First-principles data

Within DFT (PBE), Sc3Ga3WO12 (R3, #146) is found to have a calculated density of 5.641 g/cc, a mean NN distance of 1.945 Å, a unit-cell parameter a of 9.264 Å, a cell parameter along the c axis of 8.553 Å and a mean distance between the scandium site and the 7 closest atoms of 2.200 Å.
AlCu (R-3m) (+0.5% biaxial strain in the (10-10) plane) was studied in DFT (PBE) (remark: doubtful), where its Fermi velocity averaged over the Fermi surface equals 7.682 10⁵ m/s.
γ-MoC (P-6m2, #187) was studied in RPBE, where its average volume per atom equals 10.5 Å3/atom.
Within r2SCAN meta-GGA, LaAgHf2O6 (P4/mmm) (at 8 GPa) is found to have a calculated band gap of 2.13 eV.
HfMoO5 (C2/m) (-2.4% uniaxial strain along [100]) was studied in DFT (PBE), where its E_strain equals 4.435 meV/atom and its uniaxial stress (tension positive) equals -3.877 GPa.
Within rigid-ion Morse (force field), Li2NiZrO4 (C2/m, #12) (remark: without LO-TO splitting) is found to have a highest phonon wavenumber at q = 0 (without LO–TO splitting) of 786 cm-1.
Within SCAN, WSe3 (P-42_1m, #113) (remark: doubtful: it includes the strain energy of another functional's geometry) is found to have a formation energy per atom of 0.05 eV/atom.
LaOs3Si2 (P6/mmm) was studied in PET-OMat-S (machine-learned potential), where its elastic tensor component C44 equals 101.1 GPa, its Poisson's ratio (Hill) equals 0.337, its longitudinal acoustic velocity (polycrystalline average) equals 4.932 km s⁻¹, its isotropic aggregate V_S equals 2.447 km s⁻¹ and its Θ_D (elastic) equals 317.5 K.
Hf2Ti2CN3 (R3m, #160) was studied in DFT (PBE), where its formation energy per atom equals -1.53 eV/atom.
Within r2SCAN meta-GGA, LaLuNb2O8 (C2, #5) (remark: doubtful) is found to have an average electron effective mass of 1.45 mₑ.
Measurements on unstrained CoFe (ordered CsCl type, Pm-3m) find a saturation moment per atom of 2.5 μB (298 K, atomically ordered, approximate value). CoFe (Cmmm, #65) (+4.5% axial strain along [100] at fixed cross-section) was studied in WC, where its magnetic moment equals 2.20 μB/atom.
ordered In0.5Al0.5P0.5Sb0.5 (Pmm2, #25) (uniaxial strain ε = +0.75% along [100]) was studied in optB88-vdW, where its calculated E_g (direct) equals 0.213 eV.
Within r2SCAN meta-GGA, Hf3ZrMoWN6 (R3) is found to have an average volume per atom of 11.4 Å3/atom.
A freestanding sheet of ordered Zr0.5Ti0.5SSe was studied in DFT-LDA, where its calculated band gap equals 0.00 eV.
Within DFT (PBEsol), ordered PbZr0.5Ti0.5O3 (Pmm2, #25) (biaxially strained by +0.5% in the (001) plane) (remark: without LO-TO splitting) is found to have a highest phonon wavenumber at q = 0 (without LO–TO splitting) of 707 cm-1.
CdSSe4 (Pmn2_1, #31) was studied in r2SCAN+D3(BJ), where its longest Se bond length in the first coordination shell equals 2.918 Å.
Within PET-MAD-S 1.6 (machine-learned potential), ThCr2Si2-type BaRu2As2 (biaxially strained by -0.75% in the (001) plane) is found to have an E_strain of 1.241 meV/atom and a mean in-plane stress σ_∥ (positive = tensile) of -1.239 GPa.
Fe4CdB4Pb (Cmmm) was studied in DFT (PBEsol), where its near-Fermi-level density of states (DOS, window half-width ≈ 0.2 eV) equals 0.598 states/eV per atom, its spin polarization ratio near the Fermi energy equals -3.73 % and its highest spin moment of any atom equals 1.106 Bohr magnetons.
ScBiO2Te (I4mm) (-3% biaxial strain in the (110) plane) was studied in DFT (PBEsol), where its strain along the (110) plane normal equals 1.763 %.
Within HSE06 hybrid DFT, ordered InTe0.5Se0.25S0.25 (P3m1, #156) (biaxially strained by -1% in the (0001) plane) is found to have a calculated E_g (direct) of 0.730 eV.
WReO6 (P4/mmm) was studied in r2SCAN meta-GGA (remark: doubtful: it includes the strain energy of another functional's geometry), where its ΔE vs. P4/mbm order equals 3.590 meV/atom.
A freestanding sheet of TiSnS4 (under an in-plane biaxial strain of +1%) was studied in DFT (PBE), where its ionization potential equals 6.50 eV.
LuGaAl2O6 (R3, #146) was studied in DFT (PBE), where its calculated E_g (direct) equals 4.091 eV.
Within PBEsol+D3(BJ), ordered In0.5Al0.5As (P3m1, #156) is found to have a calculated band gap of 0.71 eV.